Calculated properties

With DFT-PBEsol, we obtain for CuUAs2 in P4/nmm, No. 129 an elastic stiffness c13 of 89.94 GPa, an elastic stiffness c33 of 132.1 GPa, an elastic stiffness c44 of 71.08 GPa, a largest local spin magnetic moment μ_spin of 1.835 Bohr magnetons, a ν_VRH of 0.284 and a vL (polycrystal) of 4.268 km/s.
With DFT-r2SCAN, we obtain for Al3Cr4Nb in P4/mmm, No. 123 an elastic stiffness c13 of 81.39 GPa, an elastic stiffness c33 of 242.1 GPa, an elastic stiffness c44 of 113.8 GPa, a largest local spin magnetic moment μ_spin of 2.929 Bohr magnetons, a local orbital moment on the most magnetic species of -0.009 Bohr magnetons and a ν_VRH of 0.209.
Calculations on HfPo in P63/mmc, No. 194 with WC yield an elastic stiffness c13 of 65.51 GPa, an elastic stiffness c33 of 174.4 GPa, an elastic stiffness c44 of 62.62 GPa, a ν_VRH of 0.255, a vL (polycrystal) of 3.539 km/s and an aggregate shear-wave velocity VS of 2.031 km/s.
With DFT-HSE06, we obtain for CdBeSiO4 in I-4, No. 82 an elastic stiffness c13 of 90.85 GPa, an elastic stiffness c33 of 130.4 GPa, an elastic stiffness c44 of 69.68 GPa, a ν_VRH of 0.291, a vL (polycrystal) of 6.728 km/s and an aggregate shear-wave velocity VS of 3.652 km/s.
With DFT-PBEsol, we obtain for NaCsPo in P4/nmm, No. 129 an elastic stiffness c13 of 11.51 GPa, an elastic stiffness c33 of 21.88 GPa, an elastic stiffness c44 of 5.53 GPa, a median energy of optical transitions of 4.091 eV, a ν_VRH of 0.294 and a vL (polycrystal) of 2.232 km/s.
Calculations on RhIrFe6Ti8 in I4/mmm, No. 139 with DFT-PBEsol yield an elastic stiffness c13 of 161.0 GPa, an elastic stiffness c33 of 327.2 GPa, an elastic stiffness c44 of 73.14 GPa, a largest local spin magnetic moment μ_spin of 0.372 Bohr magnetons, a ν_VRH of 0.332 and a vL (polycrystal) of 6.245 km/s.
Calculations on LiNiO6I in P312 with PBEsol+U yield an elastic stiffness c13 of 16.51 GPa, an elastic stiffness c33 of 75.60 GPa, an elastic stiffness c44 of 10.87 GPa and a ν_VRH of 0.294.
With DFT-r2SCAN, we obtain for Hg2CdMgS4 in R3m, No. 160 an elastic stiffness c13 of 41.64 GPa, an elastic stiffness c33 of 92.16 GPa, an elastic stiffness c44 of 14.49 GPa, a ν_VRH of 0.371, a vL (polycrystal) of 3.824 km/s and an aggregate shear-wave velocity VS of 1.733 km/s.
Calculations on 1T-NbSe2 with rVV10 yield an elastic stiffness c13 of 18.74 GPa, an elastic stiffness c33 of 53.18 GPa, an elastic stiffness c44 of 15.32 GPa and a ν_VRH of 0.244.
With DFT-PBEsol, we obtain for Au2Rh5Mn in I4/mmm, No. 139 (remark: not the ground state) an elastic stiffness c13 of 180.3 GPa, an elastic stiffness c33 of 316.3 GPa, an elastic stiffness c44 of 118.9 GPa, a largest local spin magnetic moment μ_spin of 2.618 Bohr magnetons, a ν_VRH of 0.308 and a vL (polycrystal) of 5.117 km/s.
With DFT-r2SCAN, we obtain for In2Lu in P6/mmm, No. 191 an elastic stiffness c13 of 45.63 GPa, an elastic stiffness c33 of 109.1 GPa, an elastic stiffness c44 of 49.11 GPa, a ν_VRH of 0.314, a vL (polycrystal) of 3.393 km/s and an aggregate shear-wave velocity VS of 1.767 km/s.
Calculations on Ca2TeCl2 in P-3m1, No. 164 with DFT (LDA) yield an elastic stiffness c13 of 40.66 GPa, an elastic stiffness c33 of 60.82 GPa, an elastic stiffness c44 of 35.45 GPa, a ν_VRH of 0.310, a vL (polycrystal) of 4.621 km/s and an aggregate shear-wave velocity VS of 2.422 km/s.
Calculations on InMn2N in P63/mmc, No. 194 with DFT-PBEsol (remark: not the ground state) yield an elastic stiffness c13 of 90.66 GPa, an elastic stiffness c33 of 217.4 GPa, an elastic stiffness c44 of 82.84 GPa, a largest local spin magnetic moment μ_spin of 1.587 Bohr magnetons, a ν_VRH of 0.271 and a vL (polycrystal) of 5.491 km/s.
Calculations on Ag9Cr2Ti in P4/mmm, No. 123 (in the unit cell of TiCr2Pt9) with DFT-PBEsol yield an elastic stiffness c13 of 205.1 GPa, an elastic stiffness c33 of 250.8 GPa, an elastic stiffness c44 of 86.12 GPa, a largest local spin magnetic moment μ_spin of 3.796 Bohr magnetons, a ν_VRH of 0.390 and a vL (polycrystal) of 5.211 km/s.
Calculations on Ru2MoW in P4/mmm, No. 123 with DFT-r2SCAN yield an elastic stiffness c13 of 246.6 GPa, an elastic stiffness c33 of 446.6 GPa, an elastic stiffness c44 of 154.4 GPa, a ν_VRH of 0.316, a vL (polycrystal) of 5.978 km/s and an aggregate shear-wave velocity VS of 3.098 km/s.
With rVV10, we obtain for Rn in P63/mmc, No. 194 an elastic stiffness c13 of 3.48 GPa, an elastic stiffness c33 of 13.37 GPa, an elastic stiffness c44 of 2.81 GPa and a ν_VRH of 0.291.
Calculations on Pd2PtLi in P4/mmm, No. 123 with DFT-HSE06 yield an elastic stiffness c13 of 141.5 GPa, an elastic stiffness c33 of 197.1 GPa, an elastic stiffness c44 of 84.97 GPa, a ν_VRH of 0.348, a vL (polycrystal) of 4.173 km/s and an aggregate shear-wave velocity VS of 2.015 km/s.
Calculations on RhCsS2 in R3m, No. 160 with DFT-r2SCAN yield an elastic stiffness c13 of 37.48 GPa, an elastic stiffness c33 of 110.7 GPa, an elastic stiffness c44 of 30.20 GPa, a ν_VRH of 0.272, a vL (polycrystal) of 4.636 km/s and an aggregate shear-wave velocity VS of 2.594 km/s.
With DFT-PBEsol, we obtain for AlCuS2 in P42/m, No. 84 an elastic stiffness c13 of 3.79 GPa, an elastic stiffness c33 of 69.24 GPa, an elastic stiffness c44 of 3.45 GPa, a ν_VRH of 0.265, a vL (polycrystal) of 2.880 km/s and an aggregate shear-wave velocity VS of 1.629 km/s.
Calculations on Zr2Al2BaO8 in P-3, No. 147 with DFT-r2SCAN yield an elastic stiffness c13 of 53.07 GPa, an elastic stiffness c33 of 97.24 GPa, an elastic stiffness c44 of 19.66 GPa, a ν_VRH of 0.352, a vL (polycrystal) of 5.358 km/s and an aggregate shear-wave velocity VS of 2.557 km/s.
With DFT-PBEsol, we obtain for Al2PtFe in P4/mmm, No. 123 an elastic stiffness c13 of 146.8 GPa, an elastic stiffness c33 of 332.4 GPa, an elastic stiffness c44 of 120.0 GPa, a ν_VRH of 0.298, a vL (polycrystal) of 5.722 km/s and an aggregate shear-wave velocity VS of 3.068 km/s.
Calculations on ZnCa2O3 in P-3m1, No. 164 with DFT-PBEsol yield an elastic stiffness c13 of 80.53 GPa, an elastic stiffness c33 of 228.5 GPa, an elastic stiffness c44 of 57.40 GPa, a ν_VRH of 0.340, a vL (polycrystal) of 6.682 km/s and an aggregate shear-wave velocity VS of 3.292 km/s.
With r2SCAN+D3(BJ), we obtain for LaH2Cl in R-3m, No. 166 an elastic stiffness c13 of 9.99 GPa, an elastic stiffness c33 of 38.35 GPa, an elastic stiffness c44 of 9.97 GPa and a ν_VRH of 0.245.
With DFT-PBEsol, we obtain for SrCsP in P4/nmm, No. 129 an elastic stiffness c13 of 14.29 GPa, an elastic stiffness c33 of 36.55 GPa, an elastic stiffness c44 of 4.25 GPa, a ν_VRH of 0.312, a vL (polycrystal) of 2.954 km/s and an aggregate shear-wave velocity VS of 1.544 km/s.
With DFT (LDA), we obtain for SbGaO2S in P4mm, No. 99 an elastic stiffness c13 of 63.80 GPa, an elastic stiffness c33 of 140.6 GPa, an elastic stiffness c44 of 20.31 GPa and a ν_VRH of 0.337.
With DFT-PBEsol, we obtain for Ca2AsH in P4/nmm, No. 129 an elastic stiffness c13 of 18.05 GPa, an elastic stiffness c33 of 142.5 GPa, an elastic stiffness c44 of 31.19 GPa, a ν_VRH of 0.202, a vL (polycrystal) of 5.533 km/s and an aggregate shear-wave velocity VS of 3.381 km/s.
With DFT-PBEsol, we obtain for MgRbP in P4/nmm, No. 129 an elastic stiffness c13 of 15.92 GPa, an elastic stiffness c33 of 35.56 GPa, an elastic stiffness c44 of 13.79 GPa, a ν_VRH of 0.217, a vL (polycrystal) of 4.270 km/s and an aggregate shear-wave velocity VS of 2.567 km/s.
Calculations on Ga2CuTa in P4/mmm, No. 123 with DFT-r2SCAN yield an elastic stiffness c13 of 109.0 GPa, an elastic stiffness c33 of 269.9 GPa, an elastic stiffness c44 of 83.51 GPa, a ν_VRH of 0.278, a vL (polycrystal) of 4.983 km/s and an aggregate shear-wave velocity VS of 2.765 km/s.
Calculations on CuNi2Rh4Co in P4mm, No. 99 with DFT-PBEsol yield an elastic stiffness c13 of 196.6 GPa, an elastic stiffness c33 of 308.0 GPa, an elastic stiffness c44 of 153.7 GPa, a largest local spin magnetic moment μ_spin of 1.427 Bohr magnetons, a ν_VRH of 0.299 and a vL (polycrystal) of 5.928 km/s.
Calculations on NiAs-type TiS with DFT (LDA) yield an elastic stiffness c13 of 120.2 GPa, an elastic stiffness c33 of 347.9 GPa, an elastic stiffness c44 of 191.4 GPa, a ν_VRH of 0.229, a vL (polycrystal) of 8.128 km/s and an aggregate shear-wave velocity VS of 4.818 km/s.
Calculations on SrPbMgH6 in P3m1 with DFT-PBEsol yield an elastic stiffness c13 of 22.12 GPa, an elastic stiffness c33 of 76.42 GPa, an elastic stiffness c44 of 31.23 GPa, a ν_VRH of 0.190, a vL (polycrystal) of 3.912 km/s and an aggregate shear-wave velocity VS of 2.420 km/s.
With DFT-r2SCAN, we obtain for Ir6AgNi in P4/mmm, No. 123 an elastic stiffness c13 of 230.4 GPa, an elastic stiffness c33 of 433.0 GPa, an elastic stiffness c44 of 153.9 GPa, a largest local spin magnetic moment μ_spin of 1.048 Bohr magnetons, a ν_VRH of 0.307 and a vL (polycrystal) of 4.959 km/s.